Computed values

We ran GGA-PBE on the (001) face of MoGeSi (space group Cmcm, no. 63) (11.6 Å thick) and found that its E_vac − E_F is 4.2 eV.
We ran r2SCAN+D4 on a sheet of Bi2Te3 (space group R-3m) (3 layers) and found that its ionization energy is 5.0 eV. As measured, Bi2Te3 (R-3m) has an ionisation energy of 5.3 eV (photoemission threshold).